Simulation summary

- Ca-doped monoclinic HfO₂ (P21/c) with 3.12% of cation sites doped, charge-compensating O vacancies on 1.56% of O sites and uncompensated O vacancies on a further 3.12%, fully relaxed, single Hf₃₁CaO₆₁ SQS: GGA-PBEsol (remark: not checked against measurements; a structure wasn't relaxed in its final electronic state) theoretical Eg (counting any defect levels) 0.53 eV